DFT results

| compound | space group | case | functional | remark | result |
|---|---|---|---|---|---|
| 4H-SiC | P63mc | Ag on Si's site, on the 2b site with 4 C neighbours at a mean 1.89 Å | r2SCAN with HSE06 band edges | such peaks were too low in GaN | PL peak position for radiative hole capture by the -1 charge state 1.47 eV |
| 3R-MoS2 | R3m | interstitial B | r2SCAN+rVV10 with HSE06 band edges | a lower state may be missing; a charge may not be stable; such peaks were too low in GaN | peak emission energy Eem for electron capture at charge 0 (if radiative) 0.68 eV |
| c-boron nitride | - | Ni atom occupying a B lattice site | r2SCAN with HSE06 band edges | such peaks were too low in GaN; this method missed its lab check on levels | PL peak position for radiative hole capture by the -1 charge state 2.68 eV |
| trigonal yttrium oxyfluoride | - | In atom occupying an Y lattice site | r2SCAN with HSE06 band edges | such peaks were too low in GaN | PL peak position for radiative hole capture by the -2 charge state 3.51 eV |